Calculated properties

Within r²SCAN+U, CaFeVO5 (space group C2/c, No. 15) is found to have a formation enthalpy of -2.51 eV per atom. SrYO(BO3) (space group Amm2, No. 38) was studied in DFT (r2SCAN), where its formation enthalpy equals -3.32 eV per atom.